Calculated properties

crystal; symmetry; functional; result
ScSr₂SbO₆; C2/m; r²SCAN; "Bader partial charge averaged over Sr sites 1.63 e; Bader partial charge averaged over Sc sites 2.11 e; Bader partial charge averaged over Sb sites 3.07 e; Bader partial charge averaged over O sites -1.41 e"
Zn₂Rb₂OS₂; C2/m; r²SCAN; "Bader partial charge averaged over Rb sites 0.81 e; Bader partial charge averaged over Zn sites 1.02 e; Bader partial charge averaged over O sites -1.35 e; Bader partial charge averaged over S sites -1.16 e"
TiNb2V2B6; Cmmm; r²SCAN; "Bader partial charge averaged over Ti sites 1.55 e; Bader partial charge averaged over Nb sites 1.12 e; Bader partial charge averaged over V sites 1.03 e; Bader partial charge averaged over B sites -0.98 e"
CaLaRhCu; Amm2; r²SCAN; "Bader partial charge averaged over Ca sites 1.31 e; Bader partial charge averaged over La sites 1.24 e; Bader partial charge averaged over Rh sites -1.57 e; Bader partial charge averaged over Cu sites -0.98 e"
fergusonite LuNbO4; C2/c; r²SCAN; "Bader partial charge averaged over Lu sites 2.28 e; Bader partial charge averaged over Nb sites 2.81 e; Bader partial charge averaged over O sites -1.27 e"
HgPbCa₂Cl₈; P2/m; r2SCAN+rVV10; "Bader partial charge averaged over Ca sites 1.61 e; Bader partial charge averaged over Pb sites 1.36 e; Bader partial charge averaged over Hg sites 1.00 e; Bader partial charge averaged over Cl sites -0.70 e"
Lu₄Sr₃O₉; R32; r²SCAN; "Bader partial charge averaged over Sr sites 1.59 e; Bader partial charge averaged over Lu sites 2.13 e; Bader partial charge averaged over O sites -1.48 e"
GaZr₂ScC; P4/mmm; r²SCAN; "Bader partial charge averaged over Sc sites 1.50 e; Bader partial charge averaged over Zr sites 1.37 e; Bader partial charge averaged over Ga sites -1.86 e; Bader partial charge averaged over C sites -2.38 e"
Y₃Ge; P4₂/n; r²SCAN; "Bader partial charge averaged over Y sites 0.84 e; Bader partial charge averaged over Ge sites -2.51 e"
CeK₂Sb₂S₆; C2/m; r2SCAN+rVV10; "Bader partial charge averaged over K sites 0.82 e; Bader partial charge averaged over Ce sites 1.94 e; Bader partial charge averaged over Sb sites 1.32 e; Bader partial charge averaged over S sites -1.04 e"
SrCe2S4; I-42d; r²SCAN; "Bader partial charge averaged over Sr sites 1.51 e; Bader partial charge averaged over Ce sites 1.88 e; Bader partial charge averaged over S sites -1.32 e"
Pd₉ZrMg₂; P4/mmm; r²SCAN; "Bader partial charge averaged over Mg sites 1.61 e; Bader partial charge averaged over Zr sites 1.82 e; Bader partial charge averaged over Pd sites -0.56 e"
Pa₈CrS₁₇; C2/m; r²SCAN; "Bader partial charge averaged over Cr sites 1.36 e; Bader partial charge averaged over Pa sites 2.22 e; Bader partial charge averaged over S sites -1.13 e"
Tb3FeAlS7; P63; r²SCAN; "Bader partial charge averaged over Tb sites 1.98 e; Bader partial charge averaged over Fe sites 1.07 e; Bader partial charge averaged over Al sites 2.36 e; Bader partial charge averaged over S sites -1.34 e"
Sr3In9Sn2; Immm; r²SCAN; "Bader partial charge averaged over Sr sites 1.37 e; Bader partial charge averaged over In sites -0.35 e; Bader partial charge averaged over Sn sites -0.47 e"
Pd₄FeCr; P4/mmm; r²SCAN; "Bader partial charge averaged over Cr sites 0.87 e; Bader partial charge averaged over Fe sites 0.68 e; Bader partial charge averaged over Pd sites -0.39 e"